Relaxed structures from a DFT study of interstitial O at the perfect basal screw dislocation in GaN (P63mc)

They can include metastable forms and reference structures, such as a clean host or a free molecule. Learned potentials proposed many of the starting structures, and made any amorphous part.

The defect in the dipole's cell (Ga288N288O), relaxed in r2SCAN:
577
Lattice="16.6421 -15.5336 1.5917 16.5744 15.5336 -1.592 0 0 12.7345" pbc="T T T"
N 23.269 7.443 -0.7
Ga 10.368 8.082 -0.623
N 12.208 7.449 -0.469
Ga 21.433 8.092 -0.527
N 21.436 10.045 -0.498
Ga 12.216 10.671 -0.47
N 21.415 4.907 -0.434
Ga 12.219 5.5 -0.418
N 17.739 7.462 -0.414
Ga 15.898 8.093 -0.398
N 15.902 10.042 -0.392
Ga 17.74 10.683 -0.392
N 15.904 4.866 -0.322
Ga 17.739 5.513 -0.338
N 17.738 12.633 -0.312
Ga 15.9 13.268 -0.278
N 12.203 2.263 -0.192
N 17.724 2.278 -0.163
Ga 15.89 2.917 -0.161
N 15.922 -0.317 0.121
N 21.376 -0.31 0.098
Ga 17.748 0.331 0.086
Ga 12.238 0.318 0.171
N 3.864 2.277 0.214
Ga 29.746 2.917 0.214
N 17.765 -2.9 0.309
Ga 15.926 -2.267 0.286
N 12.244 -2.919 0.381
Ga 21.466 -2.259 0.396
N 10.429 -0.324 0.372
N 26.019 2.273 0.367
Ga 10.412 -2.268 0.527
N 10.403 -5.499 0.649
N 23.318 -2.843 0.648
Ga 7.61 2.906 0.563
N 7.613 4.856 0.614
Ga 26.046 5.48 0.624
Ga 23.312 -4.822 0.655
N 27.019 -5.501 0.949
Ga 6.701 -4.847 0.933
Ga 24.203 8.085 0.871
N 6.691 -2.892 0.962
O 24.432 -0.064 1.01
Ga 24.214 2.862 0.985
N 24.215 4.832 0.954
Ga 9.443 5.492 0.967
N 9.433 7.446 0.959
Ga 27.037 -2.256 1.123
N 20.501 7.467 1.082
Ga 13.136 8.085 1.131
N 13.141 10.032 1.126
Ga 20.506 10.68 1.111
N 28.866 -2.918 1.236
Ga 4.855 -2.27 1.177
N 9.393 2.248 1.24
N 13.147 4.859 1.196
Ga 20.499 5.522 1.171
N 14.977 7.453 1.193
Ga 18.661 8.099 1.172
N 18.665 10.048 1.189
Ga 14.979 10.676 1.204
Ga 6.645 0.352 1.321
N 20.482 2.286 1.338
N 18.665 4.875 1.258
Ga 14.981 5.503 1.257
N 14.984 12.624 1.3
Ga 18.661 13.269 1.288
N 4.84 -0.318 1.398
N 27.111 -0.317 1.362
N 14.967 2.271 1.445
Ga 13.134 2.912 1.389
Ga 18.649 2.925 1.406
N 32.547 -0.316 1.484
Ga 1.157 0.33 1.497
Ga 28.899 0.324 1.476
N 15.007 -13.259 1.741
N 18.696 -0.309 1.697
Ga 14.995 0.323 1.694
Ga 20.524 0.352 1.69
Ga 18.683 -12.61 1.762
N 13.173 -0.323 1.778
N 28.829 2.271 1.805
Ga 4.796 2.928 1.845
N 18.699 -10.659 1.917
Ga 15.015 -10.029 1.927
N 15.005 -2.909 1.893
Ga 13.168 -2.272 1.946
Ga 18.694 -2.261 1.888
N 13.179 -10.67 1.993
Ga 20.536 -10.019 2
N 15.008 -8.079 1.992
Ga 18.695 -7.436 2.006
N 18.699 -5.485 1.99
Ga 15.007 -4.859 1.986
N 20.535 -2.894 1.99
Ga 9.444 0.319 1.955
N 6.592 2.244 2.028
Ga 26.995 2.906 1.96
N 20.535 -8.07 2.091
Ga 13.167 -7.448 2.06
N 13.17 -5.499 2.07
Ga 20.539 -4.85 2.063
N 9.463 -8.096 2.23
N 9.462 -2.906 2.16
N 26.995 4.85 2.18
Ga 6.664 5.49 2.196
Ga 24.236 -7.445 2.304
N 24.247 -5.484 2.275
Ga 9.471 -4.857 2.253
Ga 24.29 -2.39 2.313
N 24.525 -0.461 2.397
N 7.634 -5.494 2.502
Ga 26.107 -4.892 2.546
Ga 7.64 -2.255 2.544
N 23.271 7.44 2.484
N 10.388 4.851 2.598
Ga 23.28 5.484 2.554
Ga 10.371 8.071 2.573
N 26.121 -2.959 2.668
N 23.228 2.209 2.702
N 12.212 7.445 2.716
Ga 21.435 8.093 2.658
N 21.437 10.045 2.686
Ga 12.221 10.659 2.719
N 3.924 -2.901 2.769
N 7.688 -0.312 2.759
Ga 10.376 2.907 2.829
N 21.438 4.87 2.753
Ga 12.221 5.496 2.766
Ga 17.739 5.509 2.845
N 17.738 7.459 2.77
Ga 15.898 8.091 2.786
N 15.902 10.041 2.794
Ga 17.74 10.681 2.792
Ga 29.79 -2.272 2.859
Ga 21.425 2.919 2.892
N 15.904 4.865 2.861
N 17.739 12.631 2.873
Ga 15.901 13.266 2.909
Ga 3.905 0.341 3.039
Ga 26.221 0.308 3.025
N 12.203 2.262 2.99
N 17.725 2.275 3.017
Ga 15.892 2.916 3.02
N 2.083 -0.315 3.063
N 29.815 -0.324 3.057
Ga 31.632 0.325 3.101
N 17.763 -13.257 3.332
Ga 15.931 -12.616 3.346
N 15.928 -0.317 3.299
N 21.47 -0.324 3.332
Ga 17.756 0.329 3.262
Ga 12.237 0.317 3.353
N 3.864 2.276 3.398
Ga 29.755 2.916 3.404
N 15.939 -10.666 3.505
Ga 17.775 -10.024 3.514
N 17.767 -2.902 3.486
Ga 15.928 -2.268 3.467
Ga 23.257 0.37 3.521
N 21.464 -10.655 3.595
Ga 12.253 -10.035 3.608
N 17.772 -8.074 3.591
Ga 15.931 -7.442 3.583
N 15.933 -5.492 3.579
Ga 17.771 -4.853 3.572
N 12.243 -2.919 3.564
Ga 21.469 -2.278 3.585
N 10.428 -0.324 3.555
N 26.046 2.241 3.57
N 12.239 -8.084 3.659
Ga 21.462 -7.448 3.701
N 21.463 -5.498 3.674
Ga 12.242 -4.867 3.666
Ga 10.411 -2.269 3.71
Ga 7.609 2.904 3.747
Ga 10.398 -7.454 3.807
N 10.403 -5.501 3.831
N 7.612 4.853 3.798
Ga 26.059 5.488 3.81
N 23.303 -8.088 3.875
Ga 23.304 -4.883 3.861
N 23.287 -2.938 3.856
Ga 6.702 -4.848 4.116
N 6.691 -2.893 4.146
N 24.226 4.843 4.138
N 9.433 7.435 4.148
Ga 24.204 8.084 4.055
N 27.024 -5.516 4.157
Ga 24.242 2.897 4.175
Ga 9.444 5.485 4.154
Ga 27.047 -2.294 4.314
Ga 20.504 5.509 4.346
N 20.502 7.458 4.261
Ga 13.136 8.083 4.317
N 13.143 10.031 4.317
Ga 20.506 10.68 4.295
N 28.876 -2.93 4.426
Ga 4.855 -2.27 4.362
N 9.393 2.248 4.423
N 13.146 4.858 4.381
N 18.666 4.871 4.44
Ga 14.98 5.503 4.441
N 14.977 7.452 4.377
Ga 18.663 8.095 4.354
N 18.666 10.045 4.373
Ga 14.979 10.674 4.39
Ga 6.645 0.351 4.505
N 20.475 2.269 4.519
N 14.983 12.623 4.486
Ga 18.661 13.268 4.473
N 27.115 -0.356 4.575
N 4.84 -0.319 4.582
N 14.966 2.27 4.625
Ga 13.133 2.911 4.572
Ga 18.649 2.921 4.585
N 32.55 -0.318 4.677
Ga 1.159 0.33 4.684
Ga 28.905 0.317 4.68
N 15.015 -13.26 4.928
Ga 18.683 -12.611 4.946
N 18.683 -0.317 4.877
Ga 14.994 0.321 4.872
Ga 20.505 0.332 4.876
N 13.172 -0.324 4.958
N 28.835 2.265 4.992
Ga 4.796 2.926 5.03
N 18.698 -10.661 5.1
Ga 15.017 -10.029 5.111
N 15.005 -2.91 5.074
Ga 13.167 -2.273 5.127
Ga 18.687 -2.269 5.07
Ga 9.444 0.319 5.138
N 13.182 -10.671 5.178
Ga 20.534 -10.023 5.186
N 15.009 -8.079 5.175
Ga 13.167 -7.448 5.243
Ga 18.693 -7.44 5.19
N 18.694 -5.49 5.174
Ga 15.007 -4.859 5.168
Ga 20.534 -4.858 5.247
N 20.522 -2.905 5.172
N 24.319 -0.329 5.201
N 6.592 2.243 5.213
Ga 27.005 2.905 5.159
N 20.532 -8.075 5.279
N 13.17 -5.499 5.253
N 9.462 -2.907 5.343
N 9.466 -8.093 5.415
Ga 9.472 -4.857 5.436
Ga 24.254 -2.268 5.44
N 27 4.85 5.366
Ga 6.663 5.487 5.382
Ga 24.239 -7.46 5.494
N 24.248 -5.51 5.468
N 7.634 -5.494 5.685
Ga 26.083 -4.869 5.731
Ga 7.641 -2.256 5.727
Ga 23.274 5.487 5.74
N 23.27 7.441 5.666
N 26.072 -2.92 5.848
N 10.387 4.849 5.785
Ga 10.366 8.081 5.755
Ga 21.433 8.091 5.838
N 7.689 -0.312 5.942
N 23.203 2.233 5.877
N 21.43 4.873 5.936
Ga 12.218 5.499 5.95
N 12.207 7.448 5.901
N 21.437 10.044 5.869
Ga 12.21 10.668 5.902
N 3.924 -2.901 5.953
Ga 29.789 -2.275 6.049
Ga 10.376 2.906 6.014
N 15.902 4.866 6.044
Ga 17.738 5.509 6.025
N 17.738 7.458 5.952
Ga 15.898 8.092 5.97
N 15.902 10.041 5.979
Ga 17.74 10.681 5.975
Ga 26.057 0.305 6.126
Ga 21.405 2.922 6.074
N 17.738 12.631 6.057
Ga 15.899 13.267 6.094
Ga 3.906 0.341 6.225
N 12.203 2.262 6.174
N 17.719 2.275 6.196
Ga 15.887 2.916 6.201
N 2.083 -0.315 6.25
N 29.812 -0.328 6.253
Ga 31.628 0.324 6.292
Ga 17.742 0.328 6.439
N 17.765 -13.257 6.518
Ga 15.934 -12.616 6.533
N 15.917 -0.319 6.48
N 21.433 -0.325 6.515
Ga 12.236 0.317 6.536
Ga 15.923 -2.269 6.65
Ga 23.245 0.338 6.603
N 3.865 2.276 6.584
Ga 29.756 2.914 6.592
N 15.94 -10.667 6.691
Ga 17.775 -10.025 6.698
N 12.243 -2.919 6.747
N 17.76 -2.906 6.668
N 10.428 -0.324 6.737
N 26.007 2.245 6.734
N 21.463 -10.658 6.78
Ga 12.257 -10.034 6.794
N 12.241 -8.083 6.843
N 17.771 -8.076 6.776
Ga 15.93 -7.443 6.767
N 15.93 -5.493 6.763
Ga 12.243 -4.866 6.85
Ga 17.767 -4.856 6.755
Ga 21.454 -2.278 6.765
Ga 21.464 -7.446 6.885
N 21.465 -5.495 6.856
Ga 10.412 -2.269 6.893
Ga 7.611 2.904 6.933
Ga 10.4 -7.451 6.992
N 10.403 -5.499 7.015
Ga 23.304 -4.858 7.029
N 23.283 -2.909 6.999
N 7.613 4.854 6.984
Ga 26.053 5.49 6.993
N 23.3 -8.094 7.063
Ga 24.203 8.087 7.237
N 27.014 -5.501 7.336
Ga 6.701 -4.848 7.299
N 6.691 -2.893 7.329
N 24.219 4.853 7.32
Ga 9.444 5.491 7.337
N 9.431 7.443 7.331
Ga 24.213 2.903 7.351
N 20.5 7.462 7.443
Ga 4.856 -2.27 7.545
Ga 27.022 -2.264 7.488
Ga 20.497 5.514 7.527
Ga 13.133 8.088 7.5
Ga 18.661 8.097 7.537
N 13.137 10.037 7.499
Ga 20.506 10.681 7.477
N 28.854 -2.919 7.608
N 9.394 2.248 7.608
N 13.144 4.861 7.564
N 18.659 4.875 7.622
Ga 14.978 5.505 7.623
N 14.974 7.454 7.56
N 18.666 10.046 7.557
Ga 14.974 10.677 7.572
N 27.039 -0.325 7.709
Ga 6.647 0.352 7.688
N 20.456 2.276 7.7
N 14.973 12.627 7.668
Ga 18.662 13.269 7.655
N 4.842 -0.319 7.766
Ga 28.849 0.318 7.847
N 14.963 2.271 7.808
Ga 13.131 2.913 7.756
Ga 18.635 2.925 7.766
N 32.546 -0.318 7.864
Ga 1.155 0.33 7.87
Ga 20.471 0.338 8.041
N 15.015 -13.261 8.113
Ga 18.684 -12.611 8.131
N 13.168 -0.324 8.142
N 18.655 -0.318 8.055
Ga 14.988 0.322 8.055
N 28.816 2.267 8.169
Ga 4.797 2.929 8.214
N 18.698 -10.66 8.285
Ga 15.018 -10.03 8.296
N 15.003 -2.911 8.259
Ga 13.166 -2.273 8.312
Ga 18.679 -2.269 8.252
N 24.291 -0.319 8.266
Ga 9.446 0.318 8.322
Ga 26.982 2.898 8.329
N 13.184 -10.672 8.364
Ga 20.535 -10.021 8.37
N 15.009 -8.08 8.36
Ga 13.168 -7.448 8.428
Ga 18.693 -7.44 8.374
N 13.169 -5.499 8.437
N 18.692 -5.491 8.357
Ga 15.006 -4.86 8.353
Ga 20.531 -4.859 8.429
N 20.513 -2.908 8.352
N 6.592 2.244 8.397
N 20.532 -8.073 8.463
N 9.463 -2.905 8.527
N 26.994 4.848 8.545
N 9.465 -8.09 8.597
N 24.242 -5.496 8.643
Ga 9.472 -4.856 8.619
Ga 24.235 -2.254 8.593
Ga 6.664 5.493 8.565
Ga 24.236 -7.448 8.675
N 23.267 7.451 8.848
N 7.634 -5.492 8.868
Ga 26.075 -4.85 8.911
Ga 7.641 -2.255 8.911
Ga 23.268 5.498 8.92
Ga 10.363 8.092 8.937
N 26.058 -2.898 9.028
N 23.188 2.258 9.039
N 10.387 4.851 8.967
Ga 21.431 8.097 9.02
N 3.924 -2.9 9.136
N 7.69 -0.312 9.126
N 21.423 4.884 9.118
Ga 12.217 5.502 9.133
N 12.204 7.453 9.084
N 17.736 7.462 9.135
N 21.436 10.048 9.052
Ga 12.207 10.674 9.085
Ga 29.776 -2.268 9.228
Ga 10.377 2.908 9.198
Ga 21.39 2.935 9.249
N 15.899 4.867 9.227
Ga 17.734 5.513 9.208
Ga 15.896 8.094 9.152
N 15.901 10.043 9.159
Ga 17.739 10.683 9.157
N 17.737 12.633 9.238
Ga 26.006 0.309 9.32
Ga 15.899 13.269 9.273
N 2.085 -0.315 9.432
N 29.779 -0.321 9.423
Ga 3.907 0.341 9.408
N 12.203 2.263 9.359
N 17.712 2.276 9.38
Ga 15.882 2.918 9.385
Ga 31.606 0.324 9.469
Ga 17.725 0.329 9.619
Ga 23.195 0.348 9.645
N 17.764 -13.257 9.703
Ga 15.932 -12.617 9.719
N 15.906 -0.32 9.664
N 21.385 -0.319 9.667
Ga 12.238 0.317 9.721
Ga 15.921 -2.269 9.835
N 3.865 2.277 9.767
Ga 29.743 2.912 9.77
N 15.94 -10.667 9.876
Ga 17.775 -10.024 9.883
N 15.93 -5.493 9.948
Ga 17.768 -4.856 9.939
N 12.244 -2.918 9.932
N 17.76 -2.906 9.855
Ga 21.445 -2.27 9.939
N 10.429 -0.324 9.923
N 25.994 2.254 9.91
N 21.465 -10.654 9.964
Ga 12.251 -10.036 9.976
N 12.239 -8.084 10.027
N 17.771 -8.074 9.961
Ga 15.93 -7.442 9.952
N 21.462 -5.491 10.04
Ga 12.243 -4.865 10.034
Ga 21.464 -7.441 10.068
Ga 10.412 -2.268 10.077
Ga 7.61 2.906 10.115
N 23.302 -8.086 10.246
Ga 10.399 -7.448 10.175
N 10.403 -5.497 10.198
Ga 23.3 -4.845 10.205
N 23.273 -2.901 10.167
N 7.613 4.855 10.166
Ga 26.051 5.496 10.172
Ga 24.201 8.086 10.422
N 27.007 -5.488 10.517
Ga 6.701 -4.847 10.483
N 6.692 -2.892 10.513
Ga 24.206 2.923 10.507
N 24.217 4.868 10.495
Ga 9.442 5.493 10.517
N 9.428 7.445 10.51
N 20.498 7.472 10.626
Ga 4.856 -2.27 10.728
Ga 27.014 -2.251 10.672
N 13.145 4.861 10.747
Ga 20.492 5.527 10.707
N 14.975 7.455 10.744
Ga 13.135 8.089 10.682
Ga 18.659 8.101 10.721
N 13.141 10.037 10.676
N 18.664 10.049 10.74
Ga 20.505 10.681 10.662
N 28.847 -2.912 10.791
N 9.393 2.249 10.791
N 18.657 4.879 10.805
Ga 14.98 5.505 10.808
Ga 14.977 10.678 10.754
N 14.979 12.627 10.849
Ga 18.661 13.27 10.838
N 4.842 -0.318 10.949
N 27.014 -0.313 10.911
Ga 6.647 0.352 10.872
N 20.45 2.285 10.883
Ga 13.133 2.913 10.941
Ga 18.627 2.931 10.948
N 32.545 -0.316 11.035
Ga 1.154 0.331 11.047
Ga 28.836 0.32 11.033
N 14.966 2.272 10.996
N 18.636 -0.32 11.235
N 24.224 -0.279 11.24
Ga 14.993 0.323 11.245
Ga 20.433 0.345 11.199
N 15.004 -13.26 11.294
Ga 18.685 -12.609 11.315
N 13.171 -0.323 11.329
N 15.005 -2.909 11.446
Ga 18.682 -2.269 11.438
N 28.81 2.269 11.352
Ga 4.798 2.929 11.397
N 13.18 -10.672 11.546
N 18.7 -10.658 11.469
Ga 15.014 -10.03 11.479
N 15.007 -8.079 11.544
N 18.695 -5.486 11.542
Ga 15.007 -4.859 11.538
N 20.524 -2.898 11.543
Ga 13.167 -2.272 11.497
Ga 9.445 0.319 11.506
Ga 26.977 2.905 11.504
Ga 20.536 -10.017 11.554
N 20.535 -8.068 11.648
Ga 13.166 -7.448 11.611
Ga 18.694 -7.436 11.558
N 13.17 -5.499 11.621
Ga 20.535 -4.85 11.612
N 6.593 2.244 11.58
N 9.463 -2.906 11.711
N 26.991 4.854 11.725
Ga 6.664 5.494 11.747
N 9.464 -8.085 11.779
N 24.239 -5.48 11.825
Ga 9.471 -4.857 11.804
Ga 24.227 -2.188 11.751
Ga 24.236 -7.437 11.858
N 7.633 -5.492 12.052
Ga 26.071 -4.831 12.093
Ga 7.641 -2.255 12.095
N 10.387 4.853 12.149
Ga 23.273 5.486 12.11
N 26.047 -2.872 12.214
N 23.18 2.349 12.188
N 3.924 -2.9 12.319
N 7.69 -0.312 12.31
Ga 29.784 -2.266 12.406
Ga 10.376 2.909 12.38
Ga 21.369 2.974 12.427
Ga 23.071 0.46 12.525
N 2.083 -0.314 12.613
N 29.802 -0.319 12.591
Ga 3.905 0.341 12.59
Ga 26.039 0.332 12.565
Ga 31.621 0.326 12.644
N 17.762 -13.256 12.884
Ga 15.93 -12.616 12.898
N 15.939 -10.666 13.057
N 21.465 -10.654 13.146
Ga 17.775 -10.023 13.065
N 17.771 -8.073 13.143
Ga 15.93 -7.441 13.134
N 15.933 -5.491 13.131
Ga 17.77 -4.851 13.125
Ga 12.249 -10.034 13.158
N 12.238 -8.083 13.21
N 21.475 -5.476 13.224
Ga 12.242 -4.866 13.218
Ga 21.468 -7.433 13.252
N 23.303 -8.085 13.426
Ga 10.397 -7.452 13.36
